Calculated properties

r2SCAN+rVV10 with HSE06 band edges gives WTeSe/MoSeS bilayer (remark: this method failed a lab check: barrier for holes) a barrier height for holes going from MoSeS to WTeSe of -0.862 eV.
r2SCAN+rVV10 with HSE06 band edges gives MoSi2N4/Sb2Te2Se bilayer (remark: this method failed a lab check: barrier for holes) a barrier height for holes going from Sb2Te2Se to MoSi2N4 of 0.832 eV.
r2SCAN+rVV10 with HSE06 band edges gives MoS2/HfNBr bilayer (remark: this method failed a lab check: barrier for holes) a barrier height for holes going from HfNBr to MoS2 of -0.754 eV.
r2SCAN+rVV10 with HSE06 band edges predicts that InOCl/GeSe bilayer (remark: this method failed a lab check: barrier for holes) has a barrier height for holes going from GeSe to InOCl of 3.70 eV.
r2SCAN+rVV10 with HSE06 band edges gives ZrNCl/phosphorene bilayer (remark: this method failed a lab check: barrier for holes) a barrier height for holes going from phosphorene to ZrNCl of 2.03 eV.
r2SCAN+rVV10 with HSE06 band edges gives WS2/MoTeSe bilayer (remark: this method failed a lab check: barrier for holes) a barrier height for holes going from MoTeSe to WS2 of 0.0837 eV.
r2SCAN+rVV10 with HSE06 band edges predicts that MoS2/BiBrTe bilayer (remark: this method failed a lab check: barrier for holes) has a barrier height for holes going from BiBrTe to MoS2 of 0.287 eV.
r2SCAN+rVV10 with HSE06 band edges gives Ca(OH)2 on Cu2WS4 (remark: this method failed a lab check: barrier for holes) a barrier height for holes going from Cu2WS4 to Ca(OH)2 of -0.216 eV.
r2SCAN+rVV10 with HSE06 band edges predicts that InOBr/HfSe2 bilayer (remark: this method failed a lab check: barrier for holes) has a barrier height for holes going from HfSe2 to InOBr of 2.06 eV.
r2SCAN+rVV10 with HSE06 band edges gives TiNBr/PtTe2 bilayer (remark: unreliable, as it has next to no gap; this method failed a lab check: barrier for holes) a barrier height for holes going from PtTe2 to TiNBr of 1.84 eV.
r2SCAN+rVV10 with HSE06 band edges predicts that SnO on InSe (remark: this method failed a lab check: barrier for holes) has a barrier height for holes going from InSe to SnO of -0.302 eV.
r2SCAN+rVV10 with HSE06 band edges gives BiClTe/BiOI bilayer (remark: this method failed a lab check: barrier for holes) a barrier height for holes going from BiOI to BiClTe of -0.881 eV.
r2SCAN+rVV10 with HSE06 band edges gives MoTe2/MgAl2S4 bilayer (remark: this method failed a lab check: barrier for holes) a barrier height for holes going from MgAl2S4 to MoTe2 of -0.917 eV.
r2SCAN+rVV10 with HSE06 band edges gives HfSeS on MoSeS (remark: this method failed a lab check: barrier for holes) a barrier height for holes going from MoSeS to HfSeS of -0.161 eV.
r2SCAN+rVV10 with HSE06 band edges predicts that SnS2/MgAl2S4 bilayer (remark: this method failed a lab check: barrier for holes) has a barrier height for holes going from MgAl2S4 to SnS2 of 1.44 eV.
r2SCAN+rVV10 with HSE06 band edges gives MoSTe/phosphorene bilayer (remark: this method failed a lab check: barrier for holes) a barrier height for holes going from phosphorene to MoSTe of -0.575 eV.
r2SCAN+rVV10 with HSE06 band edges gives WTeSe/GaSe bilayer (remark: this method failed a lab check: barrier for holes) a barrier height for holes going from GaSe to WTeSe of -0.923 eV.
r2SCAN+rVV10 with HSE06 band edges gives HfSe3/HfNCl bilayer (remark: this method failed a lab check: barrier for holes) a barrier height for holes going from HfNCl to HfSe3 of -1.80 eV.
r2SCAN+rVV10 with HSE06 band edges gives HfNCl on MoS2 (remark: this method failed a lab check: barrier for holes) a barrier height for holes going from MoS2 to HfNCl of 1.22 eV.
r2SCAN+rVV10 with HSE06 band edges gives MoSeS/ZrSeS bilayer (remark: this method failed a lab check: barrier for holes) a barrier height for holes going from ZrSeS to MoSeS of 0.0604 eV.
r2SCAN+rVV10 with HSE06 band edges predicts that Mo0.25W0.75Se2/SnSe bilayer (remark: this method failed a lab check: barrier for holes) has a barrier height for holes going from SnSe to Mo0.25W0.75Se2 of 0.646 eV.
r2SCAN+rVV10 with HSE06 band edges predicts that PbBi2Te4/ZrNCl bilayer (remark: this method failed a lab check: barrier for holes) has a barrier height for holes going from ZrNCl to PbBi2Te4 of -1.85 eV.
r2SCAN+rVV10 with HSE06 band edges predicts that SnS/MoSe2 bilayer (remark: this method failed a lab check: barrier for holes) has a barrier height for holes going from MoSe2 to SnS of -0.444 eV.
r2SCAN+rVV10 with HSE06 band edges predicts that PtSeS/MgAl2Se4 bilayer (remark: this method failed a lab check: barrier for holes) has a barrier height for holes going from MgAl2Se4 to PtSeS of 1.29 eV.
r2SCAN+rVV10 with HSE06 band edges gives MgI2/SnSe2 bilayer (remark: this method failed a lab check: barrier for holes) a barrier height for holes going from SnSe2 to MgI2 of 0.262 eV.
r2SCAN+rVV10 with HSE06 band edges gives GeS on MoTe2 (remark: this method failed a lab check: barrier for holes) a barrier height for holes going from MoTe2 to GeS of 0.372 eV.
r2SCAN+rVV10 with HSE06 band edges predicts that PdSe2/ZrSeS bilayer (remark: this method failed a lab check: barrier for holes) has a barrier height for holes going from ZrSeS to PdSe2 of -0.201 eV.
r2SCAN+rVV10 with HSE06 band edges predicts that Mg(OH)2/PtSe2 bilayer (remark: this method failed a lab check: barrier for holes) has a barrier height for holes going from PtSe2 to Mg(OH)2 of -0.0348 eV.
r2SCAN+rVV10 with HSE06 band edges predicts that MoSTe/WTeSe bilayer (remark: this method failed a lab check: barrier for holes) has a barrier height for holes going from WTeSe to MoSTe of -0.591 eV.
r2SCAN+rVV10 with HSE06 band edges gives MgAl2S4 on MoS2 (remark: this method failed a lab check: barrier for holes) a barrier height for holes going from MoS2 to MgAl2S4 of -0.271 eV.
r2SCAN+rVV10 with HSE06 band edges predicts that MgAl2S4/MoSTe bilayer (remark: this method failed a lab check: barrier for holes) has a barrier height for holes going from MoSTe to MgAl2S4 of 1.21 eV.
r2SCAN+rVV10 with HSE06 band edges predicts that MoTe2/HfS3 bilayer (remark: this method failed a lab check: barrier for holes) has a barrier height for holes going from HfS3 to MoTe2 of -1.45 eV.